[DFT (r2SCAN)] a-InGaZnO4, O atom (bonded to 2 Ga and 1 Zn; 3.89 Å from the defect) at interstitial H (charge -1; as H on metal; nearest metals Zn at 1.6 Å, Zn at 1.7 Å, Zn at 3.0 Å, Ga at 3.1 Å and Zn at 3.2 Å) (remark: such values missed their lab check; a learned potential made the glass; usually not the lowest form at this charge): C_Q(¹⁷O) = 4.66 MHz, EFG asymmetry parameter η = 0.61
[rev-vdW-DF2//r2SCAN+rVV10] pristine Mo(110), reaction MoCp2H2 → C10H11Mo* + H* (by C-H scission; MoCp2H2 = bis(cyclopentadienyl)dihydridomolybdenum), 1.12 nm² supercell (remark: r2SCAN+rVV10 missed its lab check on barriers; the adsorbed molecule has a nearly broken bond): activation barrier from the adsorbed state = 0.46 eV
[r2SCAN+rVV10] lanthanum-doped tetragonal Hf0.5Zr0.5O2 (space group P42/nmc) with La on 18.8% of its cation sites and compensating vacancies on 4.69% of its O sites, relaxed lattice parameters and positions (zero stress), one Hf13Zr13La6O61 SQS, no configurational averaging (remark: this method missed its lab check; the polar phase is strongly distorted; the tetragonal cell is distorted, and is tetragonal only on average; nearer to cubic than to tetragonal): energy relative to the polar orthorhombic Pca2_1 phase = -74.4 meV per formula unit
[r2SCAN+rVV10 on r2SCAN geometries] interstitially incorporated Cu in amorphous Ga2O3, Fermi energy at midgap (remark: not checked against measurements; a learned potential made the glass): stable charge state q = 2 e
[DD-PBE0] interstitial F in amorphous In-Ga oxide (In:Ga = 3:1), at a site where it rests at charge -1 as a fluoride ion, with F bonded to In at 2.13 Å, In at 2.22 Å, Ga at 2.33 Å, Fermi level at the conduction band minimum, against ½F2 (remark: a learned potential made the glass; not checked against measurements; one site in one model): defect formation energy, q = -1 = -3.09 eV
[optB88-vdW//rev-vdW-DF2] CH3C(CH2)CH3 adsorbed on the Rh(111) surface (remark: the same calculation in rev-vdW-DF2 missed its lab check): E_ads (negative if bound) = -1.22 eV, formation energy referenced to gas-phase CH4 and H2 = 2.05 eV
[transition-state theory on rev-vdW-DF2//r2SCAN+rVV10] pristine W(110), reaction HfI4 → HfI3* + I* at a full inhibitor layer of butylphosphonic acid (bound by BuPO3H2 → PC4H10O3* + ½ H2; 5.4 per nm²), A = 1.48 nm², P = 10 Pa (remark: not checked against measurements; from a constrained structure, not a true saddle; the final products' energy is unknown; with estimated vibrations): log₁₀ of the net reaction rate per surface site (s⁻¹) at 150 °C, side reactions ignored = -95.6, log₁₀ of the net reaction rate per surface site (s⁻¹) at 250 °C, side reactions ignored = -77.7, log₁₀ of the net reaction rate per surface site (s⁻¹) at 350 °C, side reactions ignored = -65.5
[transition-state theory with Eckart tunneling on r2SCAN-D4//ωB97X-D3(BJ)] gas-phase oxidative addition Ru(C2H5)Cp(CO) + SiH2Cl2 → RuH(SiHCl2)(C2H5)Cp(CO) (remark: the same calculation in ωB97M-V missed its lab check on rates; may be far slower at low pressure): base-10 logarithm of the limiting high-pressure rate constant k∞ in cm³ molecule⁻¹ s⁻¹ at 100 °C = -20.1, base-10 logarithm of the limiting high-pressure rate constant k∞ in cm³ molecule⁻¹ s⁻¹ at 200 °C = -19.0, base-10 logarithm of the limiting high-pressure rate constant k∞ in cm³ molecule⁻¹ s⁻¹ at 300 °C = -18.3, base-10 logarithm of the limiting high-pressure rate constant k∞ in cm³ molecule⁻¹ s⁻¹ at 400 °C = -17.8
[r2SCAN+rVV10] Cu_5 cluster on the bare buckled-dimer Si(100) surface in its p(2×2) cell, putative global minimum, unreacted with the surface (remark: this method missed its lab check; an atom lies within the surface; rests on an intact structure that is metastable against reacting with the surface): energy cost of splitting off one atom as an isolated adatom = 0.12 eV
[r2SCAN+rVV10 on rescaled rev-vdW-DF2 geometries] subsurface interstitial C under the stepped Ir(211) surface, 1.4 C atoms/nm², most stable site 2.15 to 4.3 Å deep (remark: the same calculation in rev-vdW-DF2 missed its lab check on pure metals): carbon absorption energy from CH4 gas with release of 2 H2 to the gas phase (positive = endothermic) = 3.83 eV, E − E(C on surface) = 2.50 eV
[DFT (r2SCAN)] CuAl2 (copper dialuminide) in I4/mcm, #140, iodine interstitial migration, I kicks out Al and takes its lattice site en route (remark: not checked against measurements; the small cell strains the interstitial, raising its energy; the small cell strains the saddle, raising its energy; the whole cell distorts at a saddle, so it may depend much on the cell's size): activation energy for migration along [001] neglecting zero-point energy = 0.66 eV, ZPE-corrected diffusion barrier along [001] = 0.64 eV
[r2SCAN on r2SCAN+rVV10 geometries] bare α-Al2O3(0001), surface Al atom (bonded to 5 O; 1.5 Å below the adsorbate-free surface's top heavy atom) beside reacted SiMe3(OMe) (split into C3H9OSi (on Al and O) and CH3 (on Al)), coverage 0.73 per nm² (remark: other products may be lower): ground-state Bader charge of Al = 2.50 e, Al Bader charge (core-hole state, incl. hole charge) = 2.95 e